Calculated properties

* La0.5Y0.5ScO3/SrSnO3, pseudomorphic on Sr0.5Pb0.5HfO3(001): a dielectric-dependent hybrid + SOC valence band offset ΔEv (positive if lower in SrSnO3) 0.705 eV, computed band gap Eg of La0.5Y0.5ScO3 6.06 eV, computed band gap Eg of SrSnO3 4.06 eV
* β-Al0.5In0.25Ga1.25O3/β-AlIn0.5Ga0.5O3, pseudomorphic on β-Ga2O3(−201): a dielectric-dependent hybrid + SOC (remark: this method failed a lab check: barrier for holes) valence band offset ΔEv (positive if lower in β-AlIn0.5Ga0.5O3) -0.0802 eV
* AlAsP (P fraction 0.375)/ZnSe, pseudomorphic on Ge(110): HSE06 + SOC valence band offset ΔEv (positive if lower in ZnSe) 0.376 eV, computed band gap Eg of AlAs0.625P0.375 1.99 eV, computed band gap Eg of ZnSe 2.32 eV
* GaN/In0.125Al0.8125Ga0.0625N, pseudomorphic on GaN(0001): HSE06 + SOC (remark: this method failed a lab check: barrier for holes) valence band offset ΔEv (positive if lower in In0.125Al0.8125Ga0.0625N) 0.434 eV
* AlGaN (Al fraction 0.6875)/AlN, pseudomorphic on Al0.5Ga0.5N(10−10): HSE06 + SOC (remark: this method failed a lab check: barrier for holes) valence band offset ΔEv (positive if lower in AlN) 0.366 eV
* In0.1875Ga0.8125P/ZnS0.25Se0.75 on In0.25Ga0.75P(110): HSE06 + SOC valence band offset ΔEv (positive if lower in ZnS0.25Se0.75) 0.549 eV, computed band gap Eg of In0.1875Ga0.8125P 2.20 eV, computed band gap Eg of ZnS0.25Se0.75 2.52 eV
* InGaN (In fraction 0.125)/InGaN (In fraction 0.25), pseudomorphic on In0.25Ga0.75N(0001): HSE06 + SOC (remark: this method failed a lab check: barrier for holes) valence band offset ΔEv (positive if lower in In0.25Ga0.75N) -0.0834 eV
* AlGaN (Al fraction 0.1875)/AlGaN (Al fraction 0.3125), pseudomorphic on Al0.1875Ga0.8125N(10−10): HSE06 + SOC (remark: this method failed a lab check: barrier for holes) valence band offset ΔEv (positive if lower in Al0.3125Ga0.6875N) 0.0783 eV
* Sr0.5Pb0.5TiO3/CaSnO3, pseudomorphic on SrTiO3(001): a dielectric-dependent hybrid + SOC valence band offset ΔEv (positive if lower in CaSnO3) 1.87 eV, computed band gap Eg of Sr0.5Pb0.5TiO3 2.54 eV, computed band gap Eg of CaSnO3 5.19 eV
* β-Ga2O3/β-(Al0.375Ga0.625)2O3, pseudomorphic on β-AlGaO3(010): a dielectric-dependent hybrid + SOC (remark: this method failed a lab check: barrier for holes) valence band offset ΔEv (positive if lower in β-(Al0.375Ga0.625)2O3) -0.00984 eV
* NaTa0.25Sb0.75O3/PbTiO3 on SrHf0.25Ti0.75O3(001): a dielectric-dependent hybrid + SOC valence band offset ΔEv (positive if lower in PbTiO3) -1.71 eV, computed band gap Eg of NaTa0.25Sb0.75O3 3.98 eV, computed band gap Eg of PbTiO3 2.44 eV
* In0.25Al0.75As0.375P0.625/ZnSe, pseudomorphic on GaAs(110): HSE06 + SOC valence band offset ΔEv (positive if lower in ZnSe) 0.403 eV, computed band gap Eg of In0.25Al0.75As0.375P0.625 2.01 eV, computed band gap Eg of ZnSe 2.32 eV
* PbZr0.25Ti0.75O3/NaTa0.5Sb0.5O3, pseudomorphic on Ba0.5Pb0.5TiO3(001): a dielectric-dependent hybrid + SOC valence band offset ΔEv (positive if lower in NaTa0.5Sb0.5O3) 1.51 eV, computed band gap Eg of PbZr0.25Ti0.75O3 2.49 eV, computed band gap Eg of NaTa0.5Sb0.5O3 4.85 eV
* In0.4375Ga0.5625As0.625P0.375/InAlP (In fraction 0.4375), pseudomorphic on GaAs(001): HSE06 + SOC valence band offset ΔEv (positive if lower in In0.4375Al0.5625P) 0.744 eV, computed band gap Eg of In0.4375Ga0.5625As0.625P0.375 1.20 eV
* GaN/InAlN (In fraction 0.125), pseudomorphic on ZnO(10−10): HSE06 + SOC (remark: this method failed a lab check: barrier for holes) valence band offset ΔEv (positive if lower in In0.125Al0.875N) 0.388 eV
* AlGaN (Al fraction 0.125)/InGaN (In fraction 0.375), pseudomorphic on In0.125Ga0.875N(10−10): HSE06 + SOC (remark: this method failed a lab check: barrier for holes) valence band offset ΔEv (positive if lower in In0.375Ga0.625N) -0.307 eV